Q: What does transition-state theory on optB88-vdW//r2SCAN+rVV10 (no better than guessing on published processes) give for the initial uptake of (benzene)(1,3-cyclohexadiene)ruthenium after the inhibitor butanethiol (100 Pa; a full layer wherever it stays) on uncovered TiN(100) vs. amorphous Si3N4 functionalized with NH2 at 4.3/nm² and NH at 4.3/nm² (precursor partial pressure 10 Pa) (remark: r2SCAN+rVV10 missed its lab check on sticking probabilities; first steps on ideal surfaces, not a film's selectivity; one patch of a glass that a learned potential made; the limits are for a further step that takes 1 s or no time; the slab has a lower form; this approach missed its lab check on selectivity; uptake on Si3N4 may be too low; uptake on TiN(100) may be too low)?
A: The lower limit of log10 of the uptake rate on TiN(100) over that on Si3N4 (150 °C) is -54.7, the lower limit of log10 of the uptake rate on TiN(100) over that on Si3N4 (250 °C) is -44.3, the lower limit of log10 of the uptake rate on TiN(100) over that on Si3N4 (350 °C) is -37.2, the upper limit of log10 of the uptake rate on TiN(100) over that on Si3N4 (150 °C) is -49.3, the upper limit of log10 of the uptake rate on TiN(100) over that on Si3N4 (250 °C) is -37.2 and the upper limit of log10 of the uptake rate on TiN(100) over that on Si3N4 (350 °C) is -29.8.